DFT results

LiLuSn (F-43m) was studied in r2SCAN, where its bulk elastic modulus equals 56 GPa.

Within r2SCAN, orthorhombic BePtTi (Pnma) is found to have a bulk elastic modulus of 169 GPa.

tetragonal GdSi$_2$ (gadolinium disilicide) (I4$_1$/amd) was studied in r2SCAN, where its bulk elastic modulus equals 89 GPa.

tetragonal Ce$_3$N$_6$V$_2$ (I4/mmm) was studied in r2SCAN, where its bulk elastic modulus equals 174 GPa.

Within r2SCAN, orthorhombic PaRe (Cmcm) is found to have a bulk elastic modulus of 159 GPa.

Sm2ZrN3 (P-3m1) was studied in PBE, where its bulk elastic modulus equals 179 GPa.

Within r2SCAN, CaRhIn2 (Cmcm) is found to have a bulk elastic modulus of 71 GPa.

rhombohedral AlCrO$_3$ (R3c) was studied in PBE, where its bulk elastic modulus equals 220 GPa.

tetragonal ReSi$_4$Ti$_5$ (P4/m) was studied in r2SCAN, where its bulk elastic modulus equals 174 GPa.

Within r2SCAN, hexagonal CrGeTa (P$\bar{6}$2m) is found to have a bulk elastic modulus of 159 GPa.

monoclinic F$_4$OS (C2/c) was studied in r²SCAN+rVV10, where its bulk elastic modulus equals 33 GPa.

Within PBE, PrNi4Ge (Cmmm) is found to have a bulk elastic modulus of 136 GPa.